{"compound": "WTaS2Te2", "space_group": "Cm", "method": "optB88-vdW", "remark": "doubtful: it includes the strain energy of another functional's geometry", "energy of formation [eV/atom]": -0.60}
{"compound": "Cu3Co3V2", "space_group": "C2/m", "method": "DFT (r2SCAN)", "remark": "doubtful: it includes the strain energy of another functional's geometry", "energy of formation [eV/atom]": 0.09}
{"compound": "Zr2TiC3", "space_group": "P-3m1", "method": "revPBE", "remark": "doubtful: it includes the strain energy of another functional's geometry", "energy of formation [eV/atom]": -0.86}
{"compound": "AlBN2", "space_group": "R3m", "method": "DFT (LDA)", "energy of formation [eV/atom]": -1.54}
{"compound": "CrPO5", "space_group": "P4/n", "method": "DFT (r2SCAN)", "remark": "doubtful: it includes the strain energy of another functional's geometry", "energy of formation [eV/atom]": -2.08}
{"compound": "VTi2KF10", "space_group": "Fdd2", "method": "PBE+U", "energy of formation [eV/atom]": -3.53}
{"compound": "Hg2PCl", "space_group": "P3m1", "method": "PET-OMat-S (machine-learned potential)", "energy of formation [eV/atom]": -0.19}
{"compound": "HgS", "space_group": "P63mc", "method": "PBE+D3(BJ)", "remark": "doubtful: it includes the strain energy of another functional's geometry", "energy of formation [eV/atom]": -0.24, "observed": "HgS (α (cinnabar), P3121): formation enthalpy = -58.2 kJ/mol (298 K)"}
{"compound": "Be12Hf", "space_group": "I4/mmm", "method": "DFT (LDA)", "remark": "doubtful: it includes the strain energy of another functional's geometry", "energy of formation [eV/atom]": -0.15}
{"compound": "SnPbO2", "space_group": "P4mm", "method": "rev-vdW-DF2", "energy of formation [eV/atom]": -1.36}
{"compound": "TiSnPb2O6", "space_group": "P4mm", "method": "revPBE", "remark": "doubtful: it includes the strain energy of another functional's geometry", "energy of formation [eV/atom]": -1.67}
{"compound": "CuGeSb2Se5", "space_group": "P3m1", "method": "PET-OMat-S (machine-learned potential)", "remark": "doubtful: it includes the strain energy of another functional's geometry", "energy of formation [eV/atom]": -0.19}
{"compound": "1T-titanium diselenide", "method": "r2SCAN+rVV10", "energy of formation [eV/atom]": -1.31}
{"compound": "Sn2SSeTe2", "space_group": "C2/m", "method": "DFT (PBEsol)", "remark": "doubtful: it includes the strain energy of another functional's geometry", "energy of formation [eV/atom]": -0.21}
{"compound": "Al3Sc2InN6", "space_group": "Amm2", "method": "DFT (r2SCAN)", "energy of formation [eV/atom]": -1.29}
{"compound": "NbBGe2", "space_group": "P3m1", "method": "DFT (r2SCAN)", "energy of formation [eV/atom]": 0.22}